formula & symmetry & method & remark & computed band gap [eV] & experiment \\
\hline
Bi$_2$SeS$_2$ & Pnma, no. 62 & DFT-HSE06 & - & 1.89 & - \\
Ag$_2$HgGeTe$_2$S$_2$ & C2, no. 5 & DFT-HSE06 & - & 0.86 & - \\
Al$_{10}$Si$_2$O$_{19}$ & Cmc2$_1$, no. 36 & DFT-HSE06 & - & 5.36 & - \\
FeSi-type OsSi & P2$_1$3, no. 198 & DFT-r2SCAN & - & 0.61 & band gap = 0.34 eV (cubic) \\
La$_2$Pd$_4$Ga$_3$ & Cmce, no. 64 & DFT-r2SCAN & - & 0.00 & - \\
Ba$_5$Y$_8$Zn$_4$O$_{21}$ & I4/m, no. 87 & DFT-r2SCAN & - & 3.86 & - \\
Nd$_6$Ge$_3$S$_{14}$ & P3, no. 143 & r2SCAN+rVV10 & 4f levels left out & 1.30 & - \\
Cu3VO6 & Cmc21 & DFT-HSE06 & - & 2.20 & - \\
As$_2$TeSe$_2$ & P2$_1$/c, no. 14 & G0W0 with spin-orbit coupling & - & 1.76 & As2TeSe2 (amorphous): optical gap = 1.01 eV (optical absorption edge) \\
CaLaGa3O7 & Cmm2 & DFT-HSE06 & - & 5.03 & - \\
KHCO3 & P21/c & DFT-HSE06 & - & 7.20 & - \\
SrZnSnSe$_4$ & Ama2, no. 40 & DD-r2SCANH with spin-orbit coupling & - & 3.00 & SrZnSnSe4 (orthorhombic): band gap = 1.82 eV \\